{"compound": "Y adatom on bare RuAl(110)", "method": "transition-state theory on RPBE with rev-vdW-DF2's prefactor", "remark": "the same calculation in r2SCAN+rVV10 missed its lab check on barriers", "per-path rate constant for hopping in the lowest-barrier direction at 25 °C [s⁻¹]": 18000, "per-path rate constant for hopping in the lowest-barrier direction at 100 °C [s⁻¹]": 860000, "per-path rate constant for hopping in the lowest-barrier direction at 250 °C [s⁻¹]": 7e+07, "per-path rate constant for hopping in the lowest-barrier direction at 400 °C [s⁻¹]": 8.1e+08}
{"compound": "isolated Re adatom on Rh(111)", "method": "transition-state theory on RPBE with PBEsol's prefactor", "remark": "the same calculation in r2SCAN+rVV10 missed its lab check on barriers", "per-path rate constant for hopping in the lowest-barrier direction at 25 °C [s⁻¹]": 95000, "per-path rate constant for hopping in the lowest-barrier direction at 100 °C [s⁻¹]": 3.1e+06, "per-path rate constant for hopping in the lowest-barrier direction at 250 °C [s⁻¹]": 1.6e+08, "per-path rate constant for hopping in the lowest-barrier direction at 400 °C [s⁻¹]": 1.5e+09}
{"compound": "Mg adatom on bare TaC(100)", "method": "transition-state theory on r²SCAN+rVV10", "remark": "this method missed its lab check on barriers", "per-path rate constant for hopping in the lowest-barrier direction at 25 °C [s⁻¹]": 5.9e+07, "per-path rate constant for hopping in the lowest-barrier direction at 100 °C [s⁻¹]": 4.9e+08, "per-path rate constant for hopping in the lowest-barrier direction at 250 °C [s⁻¹]": 5.5e+09, "per-path rate constant for hopping in the lowest-barrier direction at 400 °C [s⁻¹]": 2.1e+10}
{"compound": "adsorbed Cl monomer on ML 1T-PtSe2", "method": "transition-state theory on r²SCAN+rVV10", "remark": "this method missed its lab check on barriers; may depend on the cell and k-mesh", "per-path rate constant for hopping in the lowest-barrier direction at 25 °C [s⁻¹]": 3.3e+07, "per-path rate constant for hopping in the lowest-barrier direction at 100 °C [s⁻¹]": 3.1e+08, "per-path rate constant for hopping in the lowest-barrier direction at 250 °C [s⁻¹]": 4e+09, "per-path rate constant for hopping in the lowest-barrier direction at 400 °C [s⁻¹]": 1.6e+10}
{"compound": "adsorbed H monomer on clean ZrO2(-111) (monoclinic phase)", "method": "transition-state theory on PBEsol with r²SCAN+rVV10's prefactor", "remark": "the same calculation in r2SCAN+rVV10 missed its lab check on barriers; it may desorb before it hops", "per-path rate constant for hopping in the lowest-barrier direction at 25 °C [s⁻¹]": 3.6e-11, "per-path rate constant for hopping in the lowest-barrier direction at 100 °C [s⁻¹]": 1.9e-06, "per-path rate constant for hopping in the lowest-barrier direction at 250 °C [s⁻¹]": 0.43, "per-path rate constant for hopping in the lowest-barrier direction at 400 °C [s⁻¹]": 410}
{"compound": "isolated Ag adatom on Ir(111) under 1.5% biaxial tensile strain", "method": "transition-state theory on RPBE with r²SCAN+rVV10's prefactor", "remark": "not checked against measurements; only a scale, as the barrier is under 3 kT", "per-path rate constant for hopping in the lowest-barrier direction at 100 °C [s⁻¹]": 8e+10, "per-path rate constant for hopping in the lowest-barrier direction at 250 °C [s⁻¹]": 1.8e+11, "per-path rate constant for hopping in the lowest-barrier direction at 400 °C [s⁻¹]": 2.8e+11}
{"compound": "isolated Ta adatom on Mo(110) under 3% biaxial tensile strain", "method": "transition-state theory on PBEsol with r²SCAN+rVV10's prefactor", "remark": "not checked against measurements", "per-path rate constant for hopping in the lowest-barrier direction at 25 °C [s⁻¹]": 190, "per-path rate constant for hopping in the lowest-barrier direction at 100 °C [s⁻¹]": 18000, "per-path rate constant for hopping in the lowest-barrier direction at 250 °C [s⁻¹]": 3.3e+06, "per-path rate constant for hopping in the lowest-barrier direction at 400 °C [s⁻¹]": 5.9e+07}
{"compound": "isolated Rh adatom on Au(111)", "method": "transition-state theory on RPBE with r²SCAN+rVV10's prefactor", "remark": "the same calculation in r2SCAN+rVV10 missed its lab check on barriers; functionals disagree on its spin", "per-path rate constant for hopping in the lowest-barrier direction at 25 °C [s⁻¹]": 2.6e+10, "per-path rate constant for hopping in the lowest-barrier direction at 100 °C [s⁻¹]": 6.5e+10}
{"compound": "isolated Ni adatom on Al(111) under 3% biaxial compressive strain", "method": "transition-state theory on r²SCAN+rVV10", "remark": "not checked against measurements; only a scale, as the barrier is under 3 kT", "per-path rate constant for hopping in the lowest-barrier direction at 25 °C [s⁻¹]": 6.6e+11, "per-path rate constant for hopping in the lowest-barrier direction at 100 °C [s⁻¹]": 9e+11, "per-path rate constant for hopping in the lowest-barrier direction at 250 °C [s⁻¹]": 1.3e+12, "per-path rate constant for hopping in the lowest-barrier direction at 400 °C [s⁻¹]": 1.6e+12}
{"compound": "isolated Si adatom on Fe(100)", "method": "transition-state theory on RPBE", "remark": "the same calculation in r2SCAN+rVV10 missed its lab check on barriers", "per-path rate constant for hopping in the lowest-barrier direction at 25 °C [s⁻¹]": 0.00054, "per-path rate constant for hopping in the lowest-barrier direction at 100 °C [s⁻¹]": 0.91, "per-path rate constant for hopping in the lowest-barrier direction at 250 °C [s⁻¹]": 4300, "per-path rate constant for hopping in the lowest-barrier direction at 400 °C [s⁻¹]": 470000}
{"compound": "isolated Ag adatom on Co(0001) under 1.5% biaxial compressive strain", "method": "transition-state theory on r²SCAN+rVV10 with RPBE's prefactor", "remark": "not checked against measurements; only a scale, as the barrier is under 3 kT", "per-path rate constant for hopping in the lowest-barrier direction at 25 °C [s⁻¹]": 2.5e+11, "per-path rate constant for hopping in the lowest-barrier direction at 100 °C [s⁻¹]": 3.2e+11, "per-path rate constant for hopping in the lowest-barrier direction at 250 °C [s⁻¹]": 4.4e+11, "per-path rate constant for hopping in the lowest-barrier direction at 400 °C [s⁻¹]": 5.2e+11}
{"compound": "Bi adatom on bare MgO(100)", "method": "transition-state theory on rev-vdW-DF2", "remark": "the same calculation in r2SCAN+rVV10 missed its lab check on barriers; the search for paths was incomplete; a saddle lies slightly off the traced path; the saddle is unconfirmed; assumes that the spin changes freely along the path; the prefactor is assumed, and may be tenfold off", "per-path rate constant for hopping in the lowest-barrier direction at 25 °C [s⁻¹]": 9.8e+08, "per-path rate constant for hopping in the lowest-barrier direction at 100 °C [s⁻¹]": 7.1e+09, "per-path rate constant for hopping in the lowest-barrier direction at 250 °C [s⁻¹]": 7.4e+10, "per-path rate constant for hopping in the lowest-barrier direction at 400 °C [s⁻¹]": 2.9e+11}